First-principles data

With SevenNet-0 (machine-learned potential), we obtain for NiIrSr2O6 (space group I4/m, #87) a lowest zone-center optical phonon frequency (negative if imaginary) of -32.17 1/cm.